Computed values

DFT-HSE06 gives monoclinic NiH<sub>2</sub>I<sub>2</sub> (#12) a maximum absolute site-projected moment within Ni spheres of 1.55 μ_B and a maximum absolute site-projected moment within I spheres of 0.15 μ_B. DFT-HSE06 gives monoclinic AgMnCl<sub>5</sub> (#9) a maximum absolute site-projected moment within Mn spheres of 3.69 μ_B, a maximum absolute site-projected moment within Ag spheres of 0.40 μ_B and a maximum absolute site-projected moment within Cl spheres of 0.17 μ_B. DFT-HSE06 predicts that triclinic PbMnSn<sub>2</sub>Cl<sub>8</sub> (#2) has a maximum absolute site-projected moment within Mn spheres of 4.50 μ_B. DFT-HSE06 predicts that ZnCoMnF6 (P-31c) has a maximum absolute site-projected moment within Mn spheres of 4.32 μ_B and a maximum absolute site-projected moment within Co spheres of 2.65 μ_B.